DFT results

compound  case  method  remark  result
a-In–Ga–Zn–O with cation ratio In:Ga:Zn = 4:1:1  O atom (bonded to 3 In; 3.16 Å from the defect) at an O vacancy holding one H (charge +1; as H on metal; the missing O was bonded to 4 In; nearest metals In at 2.1 Å, In at 2.2 Å, In at 2.3 Å, In at 2.8 Å and In at 3.8 Å)  r2SCAN  such values missed their lab check; a learned potential made the glass  C_Q(¹⁷O) 5.26 MHz; quadrupole asymmetry parameter η 0.32
amorphous In-Ga-Zn oxide (In:Ga:Zn = 5:1:3)  O atom (bonded to 4 In; 3.95 Å from the defect) at an O vacancy (charge 0; the missing O was bonded to 3 In and 1 Zn; nearest metals Zn at 1.7 Å, In at 2.0 Å, In at 2.2 Å, In at 2.8 Å and Zn at 3.0 Å)  HSE06 on r2SCAN geometries  such values missed their lab check; a learned potential made the glass; it may ionize in a larger cell  C_Q(¹⁷O) -2.42 MHz
amorphous ternary oxide containing indium and zinc in a mole ratio of 5 to 1  O atom (bonded to 3 In; 2.88 Å from the defect) at interstitial H (charge +1; as a hydroxyl; nearest metals In at 2.5 Å, In at 2.6 Å, In at 2.7 Å, In at 2.8 Å and Zn at 2.9 Å)  HSE06 on r2SCAN geometries  such values missed their lab check; a learned potential made the glass  C_Q(¹⁷O) 5.25 MHz
amorphous ternary oxide containing indium and gallium in a mole ratio of 1 to 5  O atom (bonded to 4 Ga; 2.47 Å from the defect) at interstitial H (charge -1; as H on metal; nearest metals Ga at 1.7 Å, Ga at 1.8 Å, Ga at 2.7 Å, Ga at 3.2 Å and Ga at 3.2 Å)  LAK on r2SCAN geometries  such values missed their lab check; a learned potential made the glass; usually not the lowest form at this charge  C_Q(¹⁷O) 2.09 MHz
a-In–Ga–Zn–O with cation ratio In:Ga:Zn = 2:3:1  O atom (bonded to 1 In and 2 Ga; to 1 In and 3 Ga without the defect; 2.76 Å from the defect) at interstitial H (charge +1; as a hydroxyl; nearest metals Ga at 2.3 Å, Ga at 2.5 Å, Ga at 2.5 Å, Ga at 2.9 Å and Zn at 3.0 Å)  r2SCAN  such values missed their lab check; a learned potential made the glass; includes a lasting rearrangement of the glass  C_Q(¹⁷O) 5.98 MHz; quadrupole asymmetry parameter η 0.19
amorphous ternary oxide containing gallium and zinc in a mole ratio of 1 to 2  O atom (bonded to 2 Ga and 1 Zn at 1.86 to 1.96 Å) (the lower in coupling of 2 such), undefected host, quenched structure no. 5  r2SCAN  such values missed their lab check; a learned potential made the glass  C_Q(¹⁷O) 4.86 MHz; quadrupole asymmetry parameter η 0.84
a-In–Ga–Zn–O with cation ratio In:Ga:Zn = 1:4:1  O atom (bonded to 1 In and 2 Ga; to 2 In and 2 Ga without the defect; 2.19 Å from the defect) at an O vacancy (charge +2; the missing O was bonded to 2 Ga and 1 Zn; nearest metals Ga at 2.0 Å, Ga at 2.3 Å, Ga at 2.6 Å, Zn at 2.7 Å and In at 3.4 Å)  HSE06 on r2SCAN geometries  such values missed their lab check; a learned potential made the glass; includes a lasting rearrangement of the glass  C_Q(¹⁷O) 6.03 MHz
a-In–Ga–Zn–O with cation ratio In:Ga:Zn = 10:1:1  O atom (bonded to 3 In; 3.73 Å from the defect) at interstitial H (charge -1; as a hydroxyl; nearest metals In at 2.3 Å, Zn at 2.4 Å, In at 2.5 Å, In at 2.7 Å and In at 2.9 Å)  LAK on r2SCAN geometries  such values missed their lab check; a learned potential made the glass; it may ionize in a larger cell; metals trap two of the electrons, and in HSE06 such forms are almost never as stable as charge +1; includes a lasting rearrangement of the glass  C_Q(¹⁷O) 4.71 MHz
a-In–Ga–Zn–O with cation ratio In:Ga:Zn = 5:1:6  O atom (bonded to 2 In and 2 Zn; 3.11 Å from the defect) at an O vacancy (charge 0; the missing O was bonded to 2 In and 2 Zn; nearest metals In at 1.8 Å, In at 1.9 Å, Zn at 2.0 Å, Zn at 2.6 Å and Ga at 3.7 Å)  r2SCAN  such values missed their lab check; a learned potential made the glass  C_Q(¹⁷O) 2.20 MHz; quadrupole asymmetry parameter η 0.26
amorphous ternary oxide containing gallium and zinc in a mole ratio of 1 to 1  O atom (bonded to 1 Ga and 3 Zn; 3.73 Å from the defect) at interstitial H (charge -1; as a hydroxyl; nearest metals Ga at 2.5 Å, Ga at 2.6 Å, Zn at 2.6 Å, Zn at 2.9 Å and Zn at 3.4 Å)  LAK on r2SCAN geometries  such values missed their lab check; a learned potential made the glass; metals trap two of the electrons; includes a lasting rearrangement of the glass  C_Q(¹⁷O) -2.19 MHz
amorphous ternary oxide containing indium and gallium in a mole ratio of 3 to 1  O atom (neighbours Ga at 1.79 Å (which has 4 O), In at 2.09 Å (6 O), In at 2.17 Å (5 O); 2.4 Å from the defect) at interstitial H (charge -1; as H on metal; nearest metals In at 1.7 Å, In at 2.1 Å, In at 2.9 Å, Ga at 3.0 Å and In at 3.6 Å)  LAK on r2SCAN geometries  such values missed their lab check; a learned potential made the glass; usually not the lowest form at this charge; includes a lasting rearrangement of the glass  C_Q(¹⁷O) 4.74 MHz; quadrupole asymmetry parameter η 0.66
amorphous In2O3  O atom (of a hydroxyl; neighbours In at 2.15 Å (which has 5 O), In at 2.17 Å (5 O), In at 2.52 Å (6 O); H at 0.989 Å; 0.99 Å from the defect) at an O vacancy holding two H (charge +2; as one H on metal and a hydroxyl; the missing O was bonded to 4 In; nearest metals In at 2.0 Å, In at 2.3 Å, In at 2.4 Å, In at 2.9 Å and In at 4.0 Å)  r2SCAN  such values missed their lab check; a learned potential made the glass; the sign means little, as η is near 1  C_Q(¹⁷O) 4.62 MHz; quadrupole asymmetry parameter η 0.79
amorphous ternary oxide containing gallium and zinc in a mole ratio of 5 to 1  O atom (bonded to 3 Ga; 2.98 Å from the defect) at interstitial H (charge -1; as H on metal; nearest metals Ga at 1.6 Å, Ga at 2.6 Å, Ga at 2.7 Å, Ga at 2.8 Å and Zn at 2.9 Å)  LAK on r2SCAN geometries  such values missed their lab check; a learned potential made the glass; usually not the lowest form at this charge  C_Q(¹⁷O) 5.38 MHz
amorphous ternary oxide containing indium and gallium in a mole ratio of 1 to 2  O atom (bonded to 2 In and 1 Ga; 3.26 Å from the defect) at an O vacancy holding one H (charge +1; as H on metal; the missing O was bonded to 1 In and 2 Ga; nearest metals Ga at 1.9 Å, In at 2.3 Å, Ga at 2.5 Å, Ga at 2.8 Å and Ga at 3.5 Å)  LAK on r2SCAN geometries  such values missed their lab check; a learned potential made the glass; the sign means little, as η is near 1  C_Q(¹⁷O) 3.70 MHz
amorphous ternary oxide containing gallium and zinc in a mole ratio of 2 to 1  O atom (bonded to 3 Ga and 1 Zn at 1.85 to 2.29 Å), undefected host, quenched structure no. 3  HSE06 on r2SCAN geometries  such values missed their lab check; a learned potential made the glass  C_Q(¹⁷O) 2.41 MHz
amorphous ternary oxide containing indium and gallium in a mole ratio of 2 to 1  O atom (bonded to 2 In and 2 Ga; 2.39 Å from the defect) at an O vacancy holding one H (charge -1; as H on metal; the missing O was bonded to 3 In and 1 Ga; nearest metals In at 1.9 Å, Ga at 2.1 Å, In at 2.1 Å, In at 2.6 Å and In at 3.3 Å)  LAK on r2SCAN geometries  such values missed their lab check; a learned potential made the glass; the structure isn't a minimum in HSE06; it may ionize in a larger cell; metals trap two of the electrons, and in HSE06 such forms are almost never as stable as charge +1  C_Q(¹⁷O) 1.70 MHz